We ran binary-encounter-Bethe (BEB) theory on Hartree-Fock orbitals with an ωB97M-V threshold on gaseous WO2Et2 (name: diethyldioxotungsten) (remark: not checked against measurements; Hartree-Fock's electronic state may differ from DFT's) and found that its electron-impact ionization rate coefficient (Maxwellian electrons, kT = 2 eV) is 1.8e-16 m³/s, its electron-impact ionization rate coefficient (Maxwellian electrons, kT = 3 eV) is 1.9e-15 m³/s, its electron-impact ionization rate coefficient (Maxwellian electrons, kT = 5 eV) is 1.6e-14 m³/s and its electron-impact ionization rate coefficient (Maxwellian electrons, kT = 10 eV) is 9.8e-14 m³/s. When the P + Ti system (two neutral atoms in free space) (lowest electronic state found, positive if the Ti end is positive) is calculated with scalar-relativistic r²SCAN, the dipole moment (1 Å apart) is 2.44 D, the dipole moment (1.1 Å apart) is 2.48 D, the dipole moment (1.2 Å apart) is 1.87 D, the dipole moment (1.3 Å apart) is -0.08 D, the dipole moment (1.4 Å apart) is 0.99 D and the dipole moment (1.5 Å apart) is 1.75 D. When the reaction SiBr2I2* → SiBrI2* + Br* on Si-terminated TaSi2(10-12) is calculated with harmonic transition-state theory on rev-vdW-DF2 (remark: this method missed its lab check on barriers; the path may rise further; only an estimate, as no saddle converged; further bonds break past the saddle), the log10 of the forward rate constant in s⁻¹ (200 °C) is 10.4, the log10 of the forward rate constant in s⁻¹ (300 °C) is 10.8, the log10 of the forward rate constant in s⁻¹ (400 °C) is 11.1, the log10 of the backward rate constant in s⁻¹ (300 °C, per site at unit coverages) is -2.8 and the log10 of the reaction probability per collision from the gas (300 °C) is -1.3. We ran DFT-LDA on HfO2 + 6.25 at.% Lu + 6.25 at.% Ta (cation basis), orthorhombic Pbca, antipolar (stress-free, one quasi-random Hf28Lu2Ta2O64 cell) (remark: not checked against measurements) and found that its energy relative to the polar Pca21 phase is -18.3 meV per formula unit. When O-vacancy defect in an a-In-Ga-O film composition of In:Ga = 1:5 (atomic) (180-atom sample no. 5) is calculated with HSE06 (relaxed in HSE06) (remark: a learned potential made the glass; not checked against measurements), the long-range migration barrier from the deepest site (charge +2) is 1.56 eV. When surface-bound N(CH3)2 on PtSi (011) in the b < a < c axis setting, Si-terminated is calculated with r²SCAN+rVV10//rev-vdW-DF2 (remark: the same calculation in rev-vdW-DF2 missed its lab check), the formation energy (against CH4(g), NH3(g) and H2(g)) is 0.50 eV. We ran optB88-vdW//rev-vdW-DF2 on loss of one I atom from adsorbed SiI3OH to the surface, forming SiI2OH* and I*, on Si-terminated WSi2(112) in the tetragonal phase (remark: not checked against measurements) and found that its reaction energy (each species adsorbed separately) is -1.56 eV. When the reaction NH3* → NH2* + H* on Ru(0001) precovered with 1.9 acac per nm² (1.59 nm² cell, acac: acetylacetonate) is calculated with r²SCAN+rVV10//rev-vdW-DF2 (remark: the same calculation in rev-vdW-DF2 missed its lab check on clean surfaces' barriers; the barrier may be too high, as the path starts above the reactants' lowest state; any barrier to entering the layer is left out), the energy of the transition state relative to the gas-phase reactant is 0.11 eV. We ran r²SCAN+rVV10 on the etch step (*Si)2(*SiCl)SiCl + Cl2(g) → (*Si)(*SiCl)SiCl2 + *SiCl (Cl2 breaking the Si-Si back bond) on Si(100)-(2×1), with one Cl on each dimer atom (1.18 nm² cell) and found that its zero-point correction to the adsorption energy before reaction is 0.01 eV and its zero-point correction to the reaction energy (from the separated reactants to the product) is 0.04 eV. We ran r²SCAN+rVV10 on the reaction Al-O + H2O → Al-OH + H-O of one molecule with one Al-O bond in Zr2Al2O7 glass (at one 1.82 Å bond picked as typical, with the attacked Al bonded to 5 O, and the leaving O to 1 Al and 2 Zr at angles of 108° and 136° to the bond, at the transition state) (remark: a learned potential made the glass; other bonds change too; the attacked bond doesn't fully break; a higher saddle may lie on the way) and found that its imaginary wavenumber with the rest of the glass held still is 603 cm-1, its distance from the attacked Al to the leaving O is 1.93 Å, its distance from the attacked Al to the molecule's O is 2.50 Å, its distance from the molecule's O to the transferred H is 1.20 Å and its distance from the leaving O to the transferred H is 1.23 Å. When an unsupported 8-cation-layer ZrO2 (110) slab cleaved from the monoclinic P21/c phase (with 5 H2O taken up on each face per 39 Å² cell) is calculated with one-shot HSE06 on r²SCAN+rVV10 orbitals and geometries (remark: not checked against measurements; some molecules are loosely bound and turn easily; sensitive to the arrangement of H; the k-mesh can miss a band edge), the ionisation energy (mean of both faces) is 7.53 eV, the electron affinity (mean of both faces) is 2.01 eV and the calculated band gap (counting any surface states) is 5.52 eV. When the reaction Si-O + H2O → Si-OH + H-O of one molecule with one Si-O bond in borophosphosilicate glass with three B and two P to 14 Si (modelled as Si28B6P4O75) (at one 1.64 Å bond picked as typical, with the attacked Si bonded to 4 O, and the leaving O to 2 Si at an angle of 128° to the bond) is calculated with r²SCAN+rVV10 (remark: the glass is a bond-switching model; a higher saddle may lie on the way), the zero-point correction to the transition-state energy (relative to the free gas and the empty glass) is 0.03 eV. We ran DD-RSH-CAM on Mg_i in fluorite calcium fluoride (remark: a lower state may be missing; the carriers may be the host's own; a further charge may be stable; this method missed its lab check) and found that its highest stable charge is 2 e. We ran r²SCAN on r²SCAN+rVV10 geometries on a surface O atom (bonded to H and 2 Al; donating an H bond to F; 0.2 Å below the adsorbate-free surface's top heavy atom) beside reacted HF (split into F (on Al) and H (on O)) on pristine surface of amorphous Al2O3 (coverage 0.90 per nm²) (remark: one small patch, and a learned potential made the glass; other products may be lower) and found that its Bader charge of O (ground state) is -1.53 e and its Bader charge of O (with the core hole, counting its charge) is -0.90 e. When the gas-phase dissociative ionization e⁻ + ScH(OMe)2 → ScH(OMe)⁺ + OCH3 + 2 e⁻ is calculated with CCSD(T)//ωB97X-D3(BJ) (remark: not checked against measurements), the thermochemical threshold energy at 0 K is 11.37 eV. When interstitial O in amorphous In-Ga-Zn oxide (In:Ga:Zn = 1:1:2) (charge -2, as an oxide ion, with O bonded to Zn at 1.97 Å, Zn at 2.02 Å, Zn at 2.03 Å, In at 2.23 Å) is calculated with r2SCAN meta-GGA (remark: a learned potential made the glass), the highest harmonic wavenumber of the defect's atoms, with the host held is 538 cm-1 and the Bader charge of that O is -1.31 e. When aqueous [Zn(C4H5NO4)(H2O)3] (octahedral, singlet, ligand bound by 1 amine N and 2 carboxyl O; ligand, in any protonation state: L-aspartate) is calculated with ωB97M-V/SMD//B3LYP-D4 with no outer waters, the HOMO energy is -9.757 eV, the LUMO energy (may be a diffuse state) is 0.478 eV, the continuum solvation energy is -285.3 kJ/mol and the dipole moment is 23.04 D. We ran B2GP-PLYP-D3(BJ)//ωB97X-D3(BJ) on gaseous IO (name: iodine monoxide) (remark: not checked against measurements) and found that its vertical ionization energy is 9.60 eV, its vertical electron affinity is 2.36 eV, its adiabatic electron affinity is 2.43 eV and its anion vertical detachment energy is 2.46 eV. When O-vacancy defect in an a-In-Ga-O film composition of In:Ga = 2:1 (atomic) (180-atom sample no. 5, Fermi level at the conduction band minimum, against ½O2) is calculated with HISS (remark: a learned potential made the glass; not checked against measurements), the formation energy at the most stable site (charge 0) is 2.47 eV. We ran r²SCAN-D4//PBE0-D3(BJ) on the gas-phase reaction SnMe(NMe2)3 + NH3 → Sn(NH2)(NMe2)3 + CH4 (remark: not checked against measurements; the barrier from the reactants' complex may be much higher) and found that its activation enthalpy at 298 K (one step, from separated reactants) is 141.0 kJ/mol. When the dissociation of an isolated GaCl3(CO) molecule into GaCl2(CO) and Cl⁻ upon capture of a free electron is calculated with CCSD(T)//ωB97X-D3(BJ) (remark: not checked against measurements), the thermochemical threshold energy at 0 K is 0.80 eV. When the gas-phase electron-impact dissociative ionization HfCl3(OCH2CF3) + e⁻ → HfCl2(OCH2CF3)⁺ (rearranged) + Cl + 2e⁻ is calculated with B2GP-PLYP-D3(BJ)//ωB97X-D3(BJ) (remark: not checked against measurements), the thermochemical threshold energy at 0 K is 11.97 eV. When the gas-phase dissociative ionization e⁻ + SiH3(NHtBu) → SiH3 + NHtBu⁺ (rearranged) + 2 e⁻ is calculated with B2GP-PLYP-D3(BJ)//ωB97X-D3(BJ) (remark: not checked against measurements), the thermochemical threshold energy at 0 K is 9.01 eV. When the aqueous cleavage of the Ge-O bond of GeH2(GeH3)-OH (a cluster model of germanium) by HF2⁻ (3 further explicit waters, etchant at 1 mol/L, an alternative to the lowest path found, associative path) is calculated with PBE0-D3(BJ)/SMD//B3LYP-D4 (remark: this method missed its lab check; rough, as a constrained structure stands in for a saddle), the Gibbs energy barrier at 25 °C (largest rise from the reactants or any minimum reached first) is 61.0 kJ/mol. We ran HSE06+rVV10 on r²SCAN+rVV10 geometries on single Sr atom on freestanding pristine monolayer MoSe2 in the 1H phase (where it lands, in a periodic sheet of 81 atoms) (remark: the spin state depends on the k-mesh) and found that its highest filled level relative to the vacuum (on the atom's side) is -3.60 eV and its lowest empty level relative to the vacuum (on the atom's side) is -3.32 eV. We ran r²SCAN+rVV10 on interstitial B at the coincidence interface of Si-terminated CoSi2(111) with two sheets of graphene (most stable site, one solute atom per 1.10 nm², matched at 3:7 surface cells, rotated by 10.9°, graphene strained by 0.1% and 0.1%) (remark: an idealized interface, with no sites tried inside the graphene) and found that its shortest B-Si distance from the solute is 1.97 Å, its shortest B-Co distance from the solute is 2.18 Å, its Bader charge of the B solute is -0.88 e and its Voronoi volume of the B solute is 12.2 Å³. We ran r²SCAN+rVV10 on rutile TiO2 with 1 Zr for Ti in 8 formula units ((001) film at +2% biaxial strain, space group C2) (remark: not checked against measurements) and found that its share of O in the valence band edge is 0.96 and its share of Ti in the conduction band edge is 0.95. We ran CCSD(T)//PBE0-D3(BJ) on the gas-phase reaction InH2(SMe) → InH + MeSH (remark: not checked against measurements) and found that its reaction enthalpy at 298 K is 77.8 kJ/mol. We ran r²SCAN + defect scattering theory on Cu_Rh in orthorhombic RhSi (rhodium silicide) (#62) (remark: not checked against measurements; only the initial slope, as a whole at.% may add far less) and found that its residual resistivity in the dilute limit (averaged over directions) is 89.1 μΩ cm per at.%, its residual resistivity in the dilute limit (along a) is 187 μΩ cm per at.%, its residual resistivity in the dilute limit (along b) is 28.6 μΩ cm per at.% and its residual resistivity in the dilute limit (along c) is 52.0 μΩ cm per at.%. When a monolayer of GeSe isostructural with SnS (at +2% strain along the armchair axis with the other axis held, relaxed from a polar start) is calculated with r²SCAN+rVV10 (remark: not checked against measurements), the shortest Ge-Se distance (Ge with 5 neighbors) is 2.53 Å and the longest Ge-Se distance (Ge with 5 neighbors) is 3.53 Å. When wurtzite GaN with Lu on 25% of the cation sites (stress-free, one quasi-random Ga36Lu12N48 cell) is calculated with DFT (PBEsol) (remark: the same calculation in r2SCAN+rVV10 missed its lab check), the optical permittivity perpendicular to c is 6.24 and the optical permittivity along c is 6.41. We ran PBEsol + transition-state theory with r²SCAN vibrations on V_Sc–V_Si complex in orthorhombic ScSi (scandium monosilicide) (#63) (remark: the same calculation in r2SCAN missed its lab check on diffusion in compounds; a lower path may exist) and found that its log10 of the defect's own diffusion coefficient in cm²/s at 300 °C (along a) is -16.4.